First-principles data

r2SCAN predicts that hexagonal silicon nitride [#176] (β-Si3N4 prototype, uniaxial strain ε_zz with z ⊥ (11-20), ε_xx = ε_yy = ε_xy = 0) has a distance between the Si-N neighbours that the load stretches most (at 0% tensile strain) of 1.734 Å, a distance between the Si-N neighbours that the load stretches most (at 1.2% tensile strain) of 1.744 Å, a distance between the Si-N neighbours that the load stretches most (at 3% tensile strain) of 1.759 Å, a distance between the Si-N neighbours that the load stretches most (at 6% tensile strain) of 1.788 Å, a distance between the Si-N neighbours that the load stretches most (at 9% tensile strain) of 1.822 Å and a distance between the Si-N neighbours that the load stretches most (at 12% tensile strain) of 1.862 Å.